According to transition-state theory on r2SCAN+rVV10, H2O adsorbed on a full inhibitor layer of butylphosphonic acid (bound by BuPO3H2 + OH* → PC4H10O3* + H2O; 3.4 per nm²) on amorphous SiO2 with 4.1 OH per nm² (1.45 nm² cell) (remark: this method missed its lab check on layers' densities and losses; one patch of a glass that a learned potential made; the slab has a lower form) has a Arrhenius activation energy of molecular desorption (250 °C) of 0.78 eV, a log10 of the prefactor of molecular desorption in s⁻¹ (250 °C) of 16.1, a log10 of the rate constant of molecular desorption in s⁻¹ (150 °C) of 6.8, a log10 of the rate constant of molecular desorption in s⁻¹ (250 °C) of 8.6, a log10 of the rate constant of molecular desorption in s⁻¹ (350 °C) of 9.8 and a log10 of the rate constant of molecular desorption in s⁻¹ (450 °C) of 10.7.
According to harmonic transition-state theory on RPBE//rev-vdW-DF2, the reaction Pt(CH3)(a) → Pt(CH2)(a) + H(a) on PtSi(011), Si termination, b < a < c axis convention (remark: the barrier may be too low, as DFT didn't follow the whole path) has a log10 of the forward rate constant in s⁻¹ (200 °C) of 2.7, a log10 of the forward rate constant in s⁻¹ (300 °C) of 4.3, a log10 of the forward rate constant in s⁻¹ (400 °C) of 5.5 and a log10 of the backward rate constant in s⁻¹ (300 °C, per site at unit coverages) of 8.4.
According to RPBE on rescaled rev-vdW-DF2 geometries, substitutional S at the Co site 4.3 Å below the Co/Si-terminated CoSi(100) surface (S shifts off the site during geometry optimization) (remark: the same calculation in rev-vdW-DF2 missed its lab check on pure metals; the clean slab may be magnetic) has a substitution energy (S taken from gaseous H2S minus H2, Co returned to ferromagnetic solid Co) of 4.78 eV.
According to DLPNO-CCSD(T)/CBS//B3LYP-D4 plus ωB97M-V/SMD solvation, the aqueous-phase reaction between H2O2 and Si(OH)(OSiH3)3 forming H2O and Si(OOH)(OSiH3)3 (undissociated solutes at 1 mol L⁻¹ in pure water, no explicit solvent molecules) (remark: checked against only a few measurements) has a Gibbs energy of reaction at 25 °C of 23.3 kJ/mol.
According to B2GP-PLYP-D3(BJ)//ωB97X-D3(BJ), the gas-phase dissociative ionization e⁻ + CuCl(CNMe) → CuCl + CNMe⁺ + 2 e⁻ (CNMe: methyl isocyanide) (remark: not checked against measurements) has a thermochemical threshold energy at 0 K of 13.69 eV.
According to RPBE//rev-vdW-DF2, the dissociation of adsorbed CH3NCH into adsorbed CH3N and CH on the Si-terminated CoSi2(111) surface precovered with 13.5 silicon atoms per nm² (lateral cell area: 1.12 nm²) (remark: not checked against measurements; the surface itself rearranges) has a reaction energy (each species adsorbed separately) of -0.72 eV.
At the RPBE//rev-vdW-DF2 level, the reaction BCl3* → BCl2* + Cl* on Ni(111) (remark: the reactant is unbound in this method, so this means little) shows an activation barrier from the adsorbed reactant of 0.09 eV.
According to transition-state theory on r2SCAN+rVV10, one CO2 molecule in BPSG with an atomic ratio B:P:Si = 3:2:14 (modeled as Si28B6P4O75) (at the bottleneck of one cell, ring of 6 Si, 2 B and 8 O atoms, centered 2.46 Å from the nearest atom of the unperturbed glass, shortest contact O–O 2.51 Å) (remark: not checked against measurements; the glass is a bond-switching model; uncertain by an order of magnitude or more; a real film may be far more permeable) has a log10 of the permeability in mol/(m s Pa) (that cell's, dilute gas, 200 °C) of -24.5, a log10 of the permeability in mol/(m s Pa) (that cell's, dilute gas, 400 °C) of -21.9 and a log10 of the permeability in mol/(m s Pa) (that cell's, dilute gas, 900 °C) of -19.1.